Computed values

Ge6ScV6 (space group P6/mmm) by r2SCAN → imaginary part of the dielectric constant due to interband transitions at 0.5 eV 62, imaginary part of the dielectric constant due to interband transitions at 0.75 eV 63, imaginary part of the dielectric constant due to interband transitions at 1 eV 39, imaginary part of the dielectric constant due to interband transitions at 1.25 eV 35, imaginary part of the dielectric constant due to interband transitions at 1.5 eV 26, imaginary part of the dielectric constant due to interband transitions at 2 eV 17
AlCu2GaNi2Ti2 (space group P-4m2) by r2SCAN → imaginary part of the dielectric constant due to interband transitions at 3 eV 13, imaginary part of the dielectric constant due to interband transitions at 5 eV 9.9
BaIn6Mg6 (space group Immm) by r2SCAN → imaginary part of the dielectric constant due to interband transitions at 0.5 eV 129, imaginary part of the dielectric constant due to interband transitions at 0.75 eV 84, imaginary part of the dielectric constant due to interband transitions at 1 eV 55, imaginary part of the dielectric constant due to interband transitions at 1.25 eV 42, imaginary part of the dielectric constant due to interband transitions at 1.5 eV 34, imaginary part of the dielectric constant due to interband transitions at 2 eV 28
Ba2In3Mg (space group Cm) by r2SCAN → imaginary part of the dielectric constant due to interband transitions at 3 eV 13, imaginary part of the dielectric constant due to interband transitions at 5 eV 3.5
CaMg14Y (space group P4/mmm) by r2SCAN → imaginary part of the dielectric constant due to interband transitions at 3 eV 5.9, imaginary part of the dielectric constant due to interband transitions at 5 eV 1.3
Ca2Cu5Zn5 (space group Pmmm) by r2SCAN → imaginary part of the dielectric constant due to interband transitions at 3 eV 5.4, imaginary part of the dielectric constant due to interband transitions at 5 eV 4.7
YScAg2 (space group P4/mmm) by r2SCAN → imaginary part of the dielectric constant due to interband transitions at 0.5 eV 72, imaginary part of the dielectric constant due to interband transitions at 0.75 eV 45, imaginary part of the dielectric constant due to interband transitions at 1 eV 14, imaginary part of the dielectric constant due to interband transitions at 1.25 eV 8.1, imaginary part of the dielectric constant due to interband transitions at 1.5 eV 7.8, imaginary part of the dielectric constant due to interband transitions at 2 eV 6.3
Fe2IrW (space group I-4m2) by r2SCAN → imaginary part of the dielectric constant due to interband transitions at 0.5 eV 52, imaginary part of the dielectric constant due to interband transitions at 0.75 eV 46, imaginary part of the dielectric constant due to interband transitions at 1 eV 42, imaginary part of the dielectric constant due to interband transitions at 1.25 eV 36, imaginary part of the dielectric constant due to interband transitions at 1.5 eV 30, imaginary part of the dielectric constant due to interband transitions at 2 eV 30
β1-Cu3Al (space group Fm-3m) by r2SCAN → imaginary part of the dielectric constant due to interband transitions at 0.5 eV 1.6, imaginary part of the dielectric constant due to interband transitions at 0.75 eV 0.52, imaginary part of the dielectric constant due to interband transitions at 1 eV 0.27, imaginary part of the dielectric constant due to interband transitions at 1.25 eV 0.18, imaginary part of the dielectric constant due to interband transitions at 1.5 eV 0.14, imaginary part of the dielectric constant due to interband transitions at 2 eV 0.11
MnPSc (space group P-62m) by r2SCAN → imaginary part of the dielectric constant due to interband transitions at 3 eV 11, imaginary part of the dielectric constant due to interband transitions at 5 eV 8.1
Y3Zr3TaN8 (space group R-3m) by r2SCAN → imaginary part of the dielectric constant due to interband transitions at 3 eV 4.4, imaginary part of the dielectric constant due to interband transitions at 5 eV 3.7
Ca2Ga (space group P-62m) by r2SCAN → imaginary part of the dielectric constant due to interband transitions at 0.5 eV 23, imaginary part of the dielectric constant due to interband transitions at 0.75 eV 24, imaginary part of the dielectric constant due to interband transitions at 1 eV 34, imaginary part of the dielectric constant due to interband transitions at 1.25 eV 35, imaginary part of the dielectric constant due to interband transitions at 1.5 eV 27, imaginary part of the dielectric constant due to interband transitions at 2 eV 10
BiMg6Zn (space group Amm2) by r2SCAN → imaginary part of the dielectric constant due to interband transitions at 0.5 eV 129, imaginary part of the dielectric constant due to interband transitions at 0.75 eV 106, imaginary part of the dielectric constant due to interband transitions at 1 eV 78, imaginary part of the dielectric constant due to interband transitions at 1.25 eV 55, imaginary part of the dielectric constant due to interband transitions at 1.5 eV 40, imaginary part of the dielectric constant due to interband transitions at 2 eV 28
Ag5Ca6Ir (space group Cmmm) by r2SCAN → imaginary part of the dielectric constant due to interband transitions at 0.5 eV 34, imaginary part of the dielectric constant due to interband transitions at 0.75 eV 25, imaginary part of the dielectric constant due to interband transitions at 1 eV 22, imaginary part of the dielectric constant due to interband transitions at 1.25 eV 17, imaginary part of the dielectric constant due to interband transitions at 1.5 eV 14, imaginary part of the dielectric constant due to interband transitions at 2 eV 8.9
AlGa6Zr (space group Cmmm) by r2SCAN → imaginary part of the dielectric constant due to interband transitions at 3 eV 22, imaginary part of the dielectric constant due to interband transitions at 5 eV 6.7
Ge4Pt3SnSr2 (space group P-4m2) by r2SCAN → imaginary part of the dielectric constant due to interband transitions at 3 eV 10, imaginary part of the dielectric constant due to interband transitions at 5 eV 7.9
AsS3Ta3 (space group P63/m) by r2SCAN → imaginary part of the dielectric constant due to interband transitions at 3 eV 9.2, imaginary part of the dielectric constant due to interband transitions at 5 eV 8.7
RhRuTiZn (space group F-43m) by r2SCAN → imaginary part of the dielectric constant due to interband transitions at 3 eV 32, imaginary part of the dielectric constant due to interband transitions at 5 eV 9.0
BiMg4Rh (space group C2/c) by r2SCAN → imaginary part of the dielectric constant due to interband transitions at 3 eV 15, imaginary part of the dielectric constant due to interband transitions at 5 eV 4.5
AsSiTi (space group P4/nmm) by r2SCAN → imaginary part of the dielectric constant due to interband transitions at 0.5 eV 20, imaginary part of the dielectric constant due to interband transitions at 0.75 eV 18, imaginary part of the dielectric constant due to interband transitions at 1 eV 15, imaginary part of the dielectric constant due to interband transitions at 1.25 eV 13, imaginary part of the dielectric constant due to interband transitions at 1.5 eV 14, imaginary part of the dielectric constant due to interband transitions at 2 eV 16
Au2In3PdY3 (space group P-62m) by r2SCAN → imaginary part of the dielectric constant due to interband transitions at 3 eV 17, imaginary part of the dielectric constant due to interband transitions at 5 eV 6.4
AsSeY (space group P4/nmm) by r2SCAN → imaginary part of the dielectric constant due to interband transitions at 3 eV 4.6, imaginary part of the dielectric constant due to interband transitions at 5 eV 9.3
B2Cr2V (space group P4/mbm) by r2SCAN → imaginary part of the dielectric constant due to interband transitions at 3 eV 20, imaginary part of the dielectric constant due to interband transitions at 5 eV 14
NiSb2Sc (space group P4/nmm) by r2SCAN → imaginary part of the dielectric constant due to interband transitions at 3 eV 12, imaginary part of the dielectric constant due to interband transitions at 5 eV 8.3